crystal	symmetry	theory	formation energy per atom [eV atom⁻¹]	observed
rhombohedral AgRbF6	R-3	r²SCAN	-1.52	-
tetragonal zirconium monoiodide	P4/nmm	r2SCAN+rVV10	-0.49	-
Zr4O2N3F3	P1	r2SCAN+D4	-3.10	-
KF7	I-43m	r²SCAN	-0.77	-
Li2Ba3CuAs3	P3m1	r²SCAN	-1.07	-
hexagonal lithium nitride	P6/mmm	HSE06	-0.38	formation enthalpy = -165 kJ/mol, or -0.428 eV/atom (298 K)
tetragonal Ir8RhNi	P4/m	r²SCAN	0.01	-
cubic GaAgRb2F6	Fm-3m	HSE06	-2.57	-
TmNi2Sn	Fm-3m	r²SCAN	-0.51	-
CsIrF6	R-3	r²SCAN	-2.16	-
In4Ga3Se3	P-3	r2SCAN+rVV10	-0.37	-
rhombohedral Ti3Bi2As2O12	R3	r²SCAN	-2.21	-